DFT results

1. Ru(C6H6)(tmm) adsorbed on Ru(0001) precovered with 10.1 O per nm², 1.59 nm² cell, tmm: trimethylenemethane: rev-vdW-DF2 net Bader charge on the adsorbate 0.46 e, work function change on adsorption -1.80 eV, highest harmonic wavenumber of the adsorbate 3138 cm-1
2. SiH3 adsorbed on Si-terminated IrSi(011) (b < a < c) precovered with 10.2 F nm⁻², simulation cell of 1.57 nm² in the surface plane: rev-vdW-DF2 (remark: the surface itself rearranges; the layer rearranges into a lower form than its reference; an adsorbed state may be short-lived; the layer has a lower arrangement that the search missed; the search may have missed a lower arrangement of the layer; may include a further rebuilding of the surface) net Bader charge on the adsorbate 0.76 e, work function change on adsorption -0.14 eV, highest harmonic wavenumber of the adsorbate 2195 cm-1
3. IrCl(CO)3 on Al/Ir(111) at an Al precoverage of 11.6 atoms/nm², simulation cell of 1.03 nm² in the surface plane: rev-vdW-DF2 (remark: the surface itself rearranges; an adsorbed state may be short-lived; it may split as it lands; the search may have missed a lower arrangement of the layer) net Bader charge on the adsorbate -1.28 e, work function change on adsorption 0.22 eV, highest harmonic wavenumber of the adsorbate 2012 cm-1
4. TiI4 on the Al-terminated (110) surface of γ-TiAl bearing 6.6 I atoms per nm², simulation cell of 1.37 nm² in the surface plane: rev-vdW-DF2 (remark: the surface itself rearranges; may include a further rebuilding of the surface) net Bader charge on the adsorbate -0.02 e, work function change on adsorption -0.02 eV, highest harmonic wavenumber of the adsorbate 319 cm-1
5. Zr(CH3C(CH2)CH3)I3 adsorbed on Al-terminated D023-ZrAl3(110): rev-vdW-DF2 net Bader charge on the adsorbate -1.91 e, work function change on adsorption (one adsorbate per 1.47 nm²) 0.02 eV, highest harmonic wavenumber of the adsorbate 2982 cm-1
6. Al(C2H5)2 on the θ-CuAl2(101) surface terminated by Al and Cu: rev-vdW-DF2 net Bader charge on the adsorbate 0.44 e, work function change on adsorption (one adsorbate per 1.41 nm²) -0.13 eV, highest harmonic wavenumber of the adsorbate 2979 cm-1
7. Hf(NMe2)4 adsorbed on TiN(111), with a full layer of F in the places of the next N, associative (non-dissociative) adsorption at 1.08 nm⁻²: r²SCAN+rVV10 (remark: an idealized termination) net Bader charge on the adsorbate 0.08 e, work function change on adsorption -0.13 eV
8. CoCl2 adsorbed on the mixed aluminum/cobalt-terminated (110) face of CoAl already covered with 5.5 C2H5 species per square nanometer, simulation cell of 0.91 nm² in the surface plane: rev-vdW-DF2 (remark: the layer rearranges into a higher form than its reference, and a lower one may exist; the search may have missed a lower arrangement of the layer) net Bader charge on the adsorbate -1.25 e, work function change on adsorption 1.00 eV, highest harmonic wavenumber of the adsorbate 346 cm-1